Simulation summary

[r²SCAN+rVV10] Si(100)-(2×1) slab fully H-capped at the dimers, one H per dimer atom, etch step (*Si)2(*SiH)Si(OH) + OH(g) → Si-O-Si, with the radical bridging the two atoms whose bond has parted (OH• breaking the Si-Si back bond), 1.18 nm² cell: ZPE(product) − ZPE(separated reactants) = 0.15 eV